V6Mo, slab model of the (100) surface, about 9 Å thick ({332} on the underlying cubic axes), with Ti for the outermost V by BEEF-vdW => DOS within ~0.2 eV of EF 1.631 states/eV per atom
Ba2Cd(110) (I4/mmm), 14.8 Å film by PBEsol => DOS within ~0.2 eV of EF 1.142 states/eV per atom
Zr2Ta3C5 (I4/mmm) by TASK => DOS within ~0.2 eV of EF 0.264 states/eV per atom
Hf2NiC(110) (Cmcm), 9.8 Å film by r²SCAN+rVV10 => DOS within ~0.2 eV of EF 0.595 states/eV per atom
W3RuIr2(101) (P4/mmm), 8.0 Å film by PBEsol => DOS within ~0.2 eV of EF 0.923 states/eV per atom
LaN2(010) (C2/c), 4.1 Å film by r²SCAN+SOC => DOS within ~0.2 eV of EF 0.834 states/eV per atom
CoNi2Cu(110) (P4/mmm), 3.5 Å film by PBEsol => DOS within ~0.2 eV of EF 1.218 states/eV per atom, spin polarisation near the Fermi level -70.78 %, largest local spin magnetic moment μ_spin 1.898 Bohr magnetons
Y2ScZr3N6(010) (C2/m), 14.7 Å film by r²SCAN+SOC => DOS within ~0.2 eV of EF 0.383 states/eV per atom
Ta3NbP4 (Imm2) by PBEsol => DOS within ~0.2 eV of EF 0.162 states/eV per atom, Hill-averaged shear modulus GH 131.1 GPa, Young's modulus (Voigt–Reuss–Hill average) 325.9 GPa, Voigt-Reuss-Hill Poisson ratio ν_VRH 0.243, polycrystalline longitudinal sound velocity 6.164 km s⁻¹, S-wave velocity of the polycrystalline material 3.589 km s⁻¹
Fe3PdNi6(100) (P21/m), 12.6 Å film by HSE06 => DOS within ~0.2 eV of EF 0.229 states/eV per atom, spin polarisation near the Fermi level 0.63 %, largest local spin magnetic moment μ_spin 3.400 Bohr magnetons
Au8Ag (I4/mmm) by MS0 => DOS within ~0.2 eV of EF 0.289 states/eV per atom
ScCoH3 (Cmcm) by PBEsol+SOC => DOS within ~0.2 eV of EF 0.240 states/eV per atom